First-principles data

Within DFT-HSE06, a vacancy–phosphorus defect pair (V_N–P_N) in wurtzite GaN (charge 0, spin 1/2, about Cs symmetry, nucleus: Ga with 4 N at 1.94 to 1.95 Å, 3.2 Å from the atom with the most spin, mean of 2 alike) (remark: the isotropic part lacks core polarization) is found to have an isotropic hyperfine parameter a(⁶⁹Ga) of 43.4 MHz and a ⁶⁹Ga anisotropic hyperfine parameter b (A∥ = a + 2b) of 2.17 MHz.